Simulation summary

Within HSE, interstitial C near the interface of Al2O3 on 4H-SiC(0001) (4.4 Å into the amorphous Al2O3 from interface 2, the C face, (000-1), of 4H-SiC against Al2O3, bonded to 1 Al + 2 O at charge +2, bonded to 3 Al + 1 O at charge -2) (remark: one site in one model; this method missed its lab check) is found to have a C-13 isotropic hyperfine constant (A_iso) on the maximum-spin atom, charge state -1 of 63.7 MHz.
An O atom (in C3CoO3; bonded to C) of reacted Co(CO)3(NO) (split into C3CoO3 (on Si and Ti), N (on Si and Ti) and O (on Si and Ti)) on bare (001) surface of C54-TiSi2 (coverage 0.64 per nm²) was studied in r2SCAN on r2SCAN+rVV10 geometries (remark: the thin slab distorts; the surface is metastable, as it has a lower form; other products may be lower), where its net Bader charge of the oxygen atom in the ground state equals -1.16 e, its Bader charge on O in the core-hole state, including the charge of the hole equals -0.75 e and its change in adsorbate Bader electron population from the ground state to the core-hole state (overestimates electron transfer) equals 0.84.
the aqueous etch step in which acetic acid breaks the Si-O bond of the SiO2 model cluster Si(OSiH3)2F-OSiH3 (3 further explicit waters, etchant at 1 mol/L, associative path) was studied in ωB97M-V/SMD//B3LYP-D4 (remark: this method missed its lab check), where its gas-phase electronic contribution to the activation free energy at 25 °C equals 19.3 kJ/mol, its ΔΔG‡_solv (continuum model, 25 °C) equals -6.7 kJ/mol, its vibrational zero-point term in the activation Gibbs energy at T = 25 °C equals 4.5 kJ/mol, its thermal enthalpy correction to ΔG‡ (excluding ZPE) at 25 °C equals 0.4 kJ/mol and its entropy term (-TΔS) of the free energy barrier at 25 °C equals 58.4 kJ/mol.
rutile GeO2 (P42/mnm) with W on 4.17% of the Ge sites (1.5×10²¹ cm⁻³) (periodic array of neutral dopants, at the undoped r2SCAN lattice, site symmetry mmm, no spin-orbit coupling) was studied in r²SCAN (remark: not checked against measurements), where its computed undoped host band gap equals 2.453 eV.
One NO molecule in As2Se3 in non-crystalline form (at one cell's bottleneck, centred 2.6 Å from the nearest atom of the undisturbed glass, closest contact N to As 2.49 Å, at the transition state) was studied in r2SCAN+rVV10 (remark: a learned potential made the glass; the search can miss sites where the gas takes an electron or reacts; the gas only turns or shifts at the saddle; the barrier is only a lower bound for its path), where its net molecular charge (Bader) equals -0.29 e, its fraction of the free-molecule spin retained on the molecule equals 0.89, its molecular bond distance d_mol equals 1.184 Å, its largest shift in position of a host atom equals 1.14 Å and its strain energy E_strain of the host glass equals 0.41 eV.
Within r2SCAN+rVV10, the etch step *InCl + HCl(g) → *InCl-Cl + H (on 1 O) (HCl splitting its H-Cl bond; once the site has reacted with 1 HCl) on bare bixbyite In2O3(111) (1.78 nm² cell) (remark: not checked against measurements) is found to have an E_ads = E(surface + reactant) − E(surface) − E(reactant) of -0.39 eV.
Within HSE, an interstitial H atom neighboring a F-on-S substitution (H_i–F_S) in molybdenite (MoS2) [P63/mmc] (2H polytype, at the measured lattice, charge -1, Cs symmetry) is found to have a mean H–Mo distance (defect H to 2 Mo neighbours) of 1.846 Å and a F–H bond length at the defect of 1.883 Å.
the first transition state in the aqueous cleavage of the Si-N bond of Si(NHSiH3)2(OH)-NHSiH3 (a cluster model of silicon nitride) by F⁻ with NH4⁺ (3 further explicit waters, etchant at 1 mol/L, its parts already together, associative path; at this point: Si-F forms) was studied in ωB97M-V/SMD//B3LYP-D4, where its WBI of the Si–N bond to the leaving group equals 0.76, its leaving N atom charge (IAO) equals -1.17 e and its bond order (Wiberg) of the nascent Si–F bond equals 0.23.
Within HISS, substitutional C on an O site with added H near the amorphous Al2O3/amorphous InGa3Zn2O8 interface (1.0 Å into the amorphous InGa3Zn2O8 from interface 1) (remark: one site in one model; a metastable level in HSE06; the glass itself may hold the carrier; the passivant doesn't stay bonded at the defect; includes a wider rearrangement of the stack; the same calculation in HSE06 missed its lab check) is found to have an ε(+1/0) − E_VBM, a-InGa3Zn2O8 of 3.45 eV.
P63mc ZnO containing 1.2×10²¹ cm⁻³ of Ce_Zn substitutional defects (2.78% of Zn sites) (periodic array of neutral dopants, at the undoped r2SCAN lattice, site symmetry m, no spin-orbit coupling) was studied in TASK on r2SCAN geometries (remark: the same calculation in HSE06 missed its lab check; another form is close in energy, and other methods may prefer it), where its absorption-edge blueshift of the pristine host in the rigid-band approximation (RBA) at equivalent electron doping equals 1.281 eV, its m*_e,opt of the undoped host in the RBA at matched carrier density equals 0.460 mₑ and its unscreened intraband plasma energy ħω_p of the dopant-free host with the Fermi level rigidly shifted to the same electron density equals 1.88 eV.
Within ωB97X-D3(BJ), the reactant complex of the gas-phase insertion TaI5 + GeH2 → Ta(GeH2I)I4 (singlet) is found to have a tantalum–iodine distance for the bond that the reaction cleaves of 2.82 Å, a MBO of the Ta–I bond that breaks in the reaction of 0.73, a Ta-Ge bond distance (bond that forms during the reaction) of 3.28 Å, a Ta-Ge Mayer bond order (bond formed by the reaction) of 0.24, a Ge-I bond distance (bond that forms during the reaction) of 2.67 Å and a Ge-I Mayer bond order (bond formed by the reaction) of 0.68.
An O atom (bonded to 3 In and 1 Zn; 3.89 Å from the defect) at interstitial H (charge -1; as a hydroxyl; nearest metals Zn at 2.4 Å, In at 2.5 Å, Zn at 2.8 Å, Zn at 2.8 Å and Zn at 2.9 Å) in amorphous InZnO_x (In/Zn = 2/1) was studied in LAK on r2SCAN geometries (remark: such values missed their lab check; a learned potential made the glass; it may ionize in a larger cell; metals trap two of the electrons, and in HSE06 such forms are almost never as stable as charge +1; includes a lasting rearrangement of the glass; the sign means little, as η is near 1), where its ¹⁷O C_Q equals 1.90 MHz.
The (01-12) surface plane of Mg [P63/mmc] (16.9 Å slab, with a stepped cut in a cell of 3.17 × 15.06 Å, for the Mg atom 1.13 Å below the outermost atom) was studied in r²SCAN, where its minimum Mg-Mg distance equals 3.085 Å.
Within r²SCAN, an O atom (bonded to 2 Ga and 2 Zn; 3.51 Å from the defect) at interstitial H (charge -1; as H on metal; nearest metals Ga at 1.6 Å, Zn at 2.3 Å, Zn at 2.4 Å, Ga at 2.7 Å and Zn at 3.1 Å) in amorphous 1:3:2 indium-gallium-zinc oxide (remark: not checked against measurements; a learned potential made the glass; usually not the lowest form at this charge; without the cell's charged background, about 0.2 eV higher per unit of positive charge; with the core hole its sign may differ) is found to have an initial-state O 1s core-level shift (CLS) from the mean O binding energy in the defect-free film of 0.51 eV and an initial-state chemical shift of the O 1s XPS binding energy from the same atom's defect-free value of 0.05 eV.
Within HSE06 ΔSCF on r2SCAN+rVV10 geometries, an N atom (bonded to 2 C and Si, and to Al of the surface) of intact adsorbed SiMe3(NMe2) on partially F-terminated AlN(0001) (three F to every four top Al atoms) (coverage 1.00 per nm²) (remark: its lab check passed, but had no case like this; the slab has an unscreened polarization field; the slab's own field lowers the top's lines by roughly 0.55 eV against the substrate's; a bond of the surface opens) is found to have a N 1s BE (vs. E_vac of the adsorbate-free surface, one-point calibration to experiment) of 405.66 eV and a ΔBE(N 1s) vs. the substrate peak of 2.18 eV.
An O atom (bonded to 1 In and 2 Ga; 3.93 Å from the defect) at an O vacancy holding one H (charge +1; as H on metal; the missing O was bonded to 1 In and 2 Ga; nearest metals Ga at 1.9 Å, In at 2.2 Å, Ga at 2.4 Å, Ga at 2.9 Å and Ga at 3.5 Å) in amorphous In-Ga oxide (In:Ga = 1:1) was studied in r²SCAN (remark: not checked against measurements; a learned potential made the glass; without the cell's charged background, about 0.2 eV higher per unit of positive charge; with the core hole its sign may differ), where its initial-state O 1s core-level shift (CLS) from the mean O binding energy in the defect-free film equals 0.12 eV and its initial-state chemical shift of the O 1s XPS binding energy from the same atom's defect-free value equals 0.07 eV.